Simulation summary

[r²SCAN+rVV10] wurtzite Al0.67Sc0.33N with Ca on 4.17% of the cation sites and Hf on 4.17% of the cation sites, stress-free, one quasi-random Al28Sc16Hf2Ca2N48 cell (remark: not checked against measurements): unit-cell parameter a = 3.314 angstrom, lattice parameter c = 5.016 angstrom
[PBEsol on rescaled r²SCAN geometries] cubic tantalum carbide [Fm-3m], freestanding 1.93 nm (111) film, 15 atomic planes thick, tantalum outermost on each side: DOS at EF = 0.391 states/(eV atom)